Simulation summary

Sr2HfTiO6 (Fm-3m); PBEsol+U (remark: doubtful: the cell and its end members may not have kept one structure); energy of mixing ΔE_mix (reference states: SrTiO3 and SrHfO3, both in space group Pm-3m) -1.225 meV per atom